First-principles data

CuNb2Sn [P4/mmm], neutral vacancy on the copper sublattice, 32-atom cell by PBEsol+SOC → electronic DOS in a window of about ±0.4 eV centered on the Fermi energy 0.561 states/eV per atom
CaMg5InGa [C2/c] by HISS → electronic DOS in a window of about ±0.4 eV centered on the Fermi energy 0.268 states/eV per atom
LaNiSb2 [P4/nmm], aluminum replacing nickel, 25% Al by DFT (r2SCAN) → electronic DOS in a window of about ±0.4 eV centered on the Fermi energy 0.536 states/eV per atom
PdTi2Ge2 [P4/mbm], Pb substituting for Ge, 25% Pb by DFT (r2SCAN) → electronic DOS in a window of about ±0.4 eV centered on the Fermi energy 0.756 states/eV per atom